Calculated properties

According to r2SCAN+U, MnV2O5 in Cmcm has a net magnetic moment of 0.00 μB/atom.
At the r2SCAN+rVV10 and r2SCAN level, orthorhombic BaTeS2 in Imm2 shows an elastic constant (C11) of 46.4 GPa, an elastic constant (C12) of 22.3 GPa, an elastic constant (C13) of 30.0 GPa, an elastic constant (C22) of 64.9 GPa, an elastic constant (C23) of 13.0 GPa and an elastic constant (C33) of 28.9 GPa.
According to r2SCAN meta-GGA, HfZr3O8 in P-1 (remark: without LO-TO splitting) has a highest zone-center phonon frequency of 756 cm-1.
At the r2SCAN meta-GGA level, orthorhombic Zn2PdO4 in Imma shows a nearest neighbours (Zn–O) of 1.93 Å and a nearest neighbours (Pd–O) of 2.01 Å.
According to r2SCAN meta-GGA, calcium ferrite-type MgAl2O4 in Pnma has a mean phonon frequency (Mg) of 279 cm-1, a mean phonon frequency (Al) of 442 cm-1 and a mean phonon frequency (O) of 513 cm-1.
According to HSE06 + SOC, holes in tetragonal Li2(BF4)F in I41/amd (remark: The holes are so heavy that they may hop rather than move in bands, which the calculation assumes) has a highest power factor over relaxation time (300 K) of 5.8 ×10¹⁰ W/(m K² s), a highest power factor over relaxation time (600 K) of 5.2 ×10¹⁰ W/(m K² s) and a highest power factor over relaxation time (900 K) of 4.8 ×10¹⁰ W/(m K² s).
At the r2SCAN meta-GGA level, Pb2TeO5 in C2/c shows a largest Pockels coefficient of 0.00 pm/V, a largest n3r of 0.00 pm/V and a largest n3r over the permittivity along the field of 0.00 pm/V.
According to r2SCAN meta-GGA, trigonal Sr2CaO3 in P-3m1 (at 600 K) has a cubic forces at classical thermal displacements percent of harmonic of 21, a four phonon percent of heat carrying phonons scattering of 12 and a tunnelling percent of conductivity of 9.
At the r2SCAN+rVV10 and PBEsol+U level, monoclinic AgCrP2Se6 in C2 shows an elastic constant (C11) of 95.5 GPa, an elastic constant (C12) of 37.8 GPa, an elastic constant (C13) of 7.9 GPa, an elastic constant (C22) of 96.9 GPa, an elastic constant (C23) of 9.0 GPa and an elastic constant (C33) of 32.9 GPa.
According to r2SCAN+U, trigonal Ni15Ti4O24 in P-3m1 has a mean on site force constant (Ni) of 233 N/m, a mean on site force constant (Ti) of 497 N/m and a mean on site force constant (O) of 208 N/m.
According to r2SCAN meta-GGA, orthorhombic GaRhS3 in Pnma has a strongest infrared line of 346 cm-1, a strongest infrared line's intensity of 221 km/mol, a total infrared intensity of 722 km/mol and a highest polar longitudinal frequency of 417 cm-1.
According to HSE06 + SOC, trigonal phosphorus (P) in P-3m1 has a undoped Seebeck coefficient (600 K) of -268 μV/K and a undoped Seebeck coefficient (900 K) of -201 μV/K.
At the r2SCAN + SOC level, holes in AgNbS3 in Cmcm (remark: The undoped crystal's own electrons and holes change the coefficient by 10 μV/K or more up to 10¹⁹ per cm³ at 300 K, up to 10²⁰ at 600 K and up to 10²⁰ at 900 K, and the second set's often at heavier doping and lower temperature too. Those values hang on the overlap, and on giving electrons and holes the same relaxation time. r2SCAN can close a real gap. HSE06 gives these bands a gap of 0.29 eV) shows a highest power factor over relaxation time (300 K) of 3.2 ×10¹⁰ W/(m K² s), a highest power factor over relaxation time (600 K) of 12 ×10¹⁰ W/(m K² s) and a highest power factor over relaxation time (900 K) of 24 ×10¹⁰ W/(m K² s).
According to r2SCAN meta-GGA, trigonal BaSrZn2O2Te2 in P3m1 (remark: signs depend on the cell's orientation) has an ions' part of the Pockels coefficient (r33) of -1.79 pm/V, an ions' part of the Pockels coefficient (r51) of -0.69 pm/V, an ions' part of the Pockels coefficient (r22) of 0.28 pm/V and an ions' part of the Pockels coefficient (r13) of -0.37 pm/V.
At the r2SCAN meta-GGA level, CrSbTe in P213 shows a vibrational free energy (50 K) of 27 meV/atom, a vibrational free energy (100 K) of 22 meV/atom, a vibrational free energy (200 K) of 0.0 meV/atom, a vibrational free energy (298 K) of -33 meV/atom, a vibrational free energy (600 K) of -177 meV/atom and a vibrational free energy (1000 K) of -428 meV/atom.
According to HSE06 + SOC, holes in orthorhombic Sr5P4 in Cmce has a Seebeck coefficient at 600 K (doping 1e+18 per cm³) of 604 μV/K, a Seebeck coefficient at 600 K (doping 1e+19 per cm³) of 406 μV/K, a Seebeck coefficient at 600 K (doping 1e+20 per cm³) of 209 μV/K and a Seebeck coefficient at 600 K (doping 1e+21 per cm³) of 43 μV/K.